DFT results

Crystal & System & Theory & Remark & Result \\
\hline
O vacancy near the interface of amorphous Al2O3 on one-layer WSe2 & 2.5 Å into the amorphous Al2O3 from interface 2, at a site bonded to 3 Al & HISS & one site in one model; a metastable level in HSE06; the same calculation in HSE06 missed its lab check & transition level above valence band of monolayer WSe2 (+1/0) 0.08 eV \\
N vacancy with added F near the interface of h-BN on monolayer WSe2 & 1.9 Å into the h-BN from interface 1 & r²SCAN+rVV10 & one site in one model; a metastable level in HSE06; includes a wider rearrangement of the stack; the same calculation in HSE06 missed its lab check & transition level above valence band of monolayer WSe2 (+2/+1) 0.33 eV \\
extra hydrogen atom in an interstitial position near the boundary between HfO2 (amorphous) and WSe2 (monolayer) & 0.4 Å into the monolayer WSe2 from interface 2, bonded to 1 O at charge +1, bonded to 1 Hf at charge -1 & HSE06+D3(BJ) & one site in one model; one charge is only metastable; its depth differs with its charge; this method missed its lab check & transition level above valence band of monolayer WSe2 (+1/0) 3.46 eV; transition level below conduction band of monolayer WSe2 (+1/0) -1.71 eV; transition level above valence band of amorphous HfO2 (+1/0) 5.75 eV; transition level below conduction band of amorphous HfO2 (+1/0) -0.19 eV; transition level above valence band of monolayer WSe2 (+1/-1) 2.10 eV; transition level below conduction band of monolayer WSe2 (+1/-1) -0.35 eV \\